Nb-W-Mo compound Nb2WMo in C2/m; DFT-LDA; calculated E_g: 0.0 eV
Ta-Nb-V-Mn compound Ta2NbV3Mn6 in Cmmm; r2SCAN meta-GGA; lowest Γ-point phonon frequency excluding acoustic modes (imaginary reported as negative): 118.8 1/cm
Nb-Pd-Zn compound NbPd2Zn in I4/mmm; MACE-MPA-0 (machine-learned potential); Voigt–Reuss–Hill shear modulus: 51.59 GPa; VRH-averaged elastic modulus E: 139.3 GPa; elastic constant C11: 182.3 GPa; elastic constant C12: 143.9 GPa; elastic constant C13: 129.5 GPa; elastic constant C33: 225.5 GPa
CsTlIn2Br4 in P2/m; GGA-PBEsol; calculated lowest direct band-gap energy E_dir: 1.925 eV
Ge3CO8 in C2; SevenNet-0 (machine-learned potential) (remark: without LO-TO splitting); highest optical phonon frequency at Γ: 1014 1/cm
ZnAlPS in R3m, +1% biaxial strain in the (10-10) plane; PBE0-1/3; calculated lowest direct band-gap energy E_dir: 4.276 eV
Zn3CdGa2P2N8 in P1; r2SCAN meta-GGA (remark: without LO-TO splitting); highest optical phonon frequency at Γ: 947 1/cm
Cd5STe3Se in P1; PET-OMAD-S (machine-learned potential); volume: 31 Å^3/atom
Cu2ZnSiSe2Te2 in Fmm2; mTASK; conduction-band effective mass: 0.26 mₑ
Li3PTeSe3 in Cm; HSE06 hybrid DFT; volume: 24 Å^3/atom
Mg-La-Sc-Cd compound MgLaScCd in F-43m; HSE06 hybrid DFT; near-Fermi-level density of states (DOS, window half-width ≈ 0.2 eV): 0.858 states/eV per atom; Fermi-surface average of v_F: 3.154 10⁵ m/s; Voigt–Reuss–Hill shear modulus: 26.40 GPa; VRH-averaged elastic modulus E: 67.22 GPa; elastic constant C11: 66.51 GPa; elastic constant C12: 40.84 GPa
barium molybdenum zinc nitride Ba2MoZnN in P4/mmm; HISS; net magnetic moment μ: 0.4 μB/atom